When MgZnTl2F6 in Fm-3m is calculated with mBJ, the electron band mass is 0.52 m_0.
When BaNa$_2$SnS$_2$Se$_2$ in C2, monoclinic is calculated with PBEsol, the electron band mass is 0.30 m_0.
We ran PBEsol on BaSn$_2$O$_3$ in C2/c, monoclinic and found that its electron band mass is 0.66 m_0.
When H$_2$GaCl$_5$ in P1, triclinic is calculated with LDA, the electron band mass is 0.86 m_0.
When Pb$_2$Sn$_2$Se$_2$TeS in Pmm2, orthorhombic is calculated with vdW-DF2, the electron band mass is 0.18 m_0.
When SrCaHf$_2$O$_6$ in Imm2, orthorhombic is calculated with mTASK, the electron band mass is 0.71 m_0.
We ran r²SCAN+rVV10 on Ca2Au2SeTeF2 in P4mm and found that its electron band mass is 0.25 m_0.
We ran r2SCAN on YIn$_2$GaN$_4$ in Pm, monoclinic and found that its electron band mass is 0.14 m_0.
When RbH$_2$I in Pmmn, orthorhombic is calculated with rVV10 (remark: doubtful), the electron band mass is 0.58 m_0.
When Sr$_2$LuSbO$_6$ in C2/m, monoclinic is calculated with PBEsol, the electron band mass is 0.38 m_0.
We ran r2SCAN on BeHg$_2$S$_3$ in Imm2, orthorhombic and found that its electron band mass is 0.13 m_0.
When Ga$_6$AsP$_3$Sb$_2$ in P1, triclinic is calculated with r2SCAN (remark: doubtful), the electron band mass is 0.08 m_0.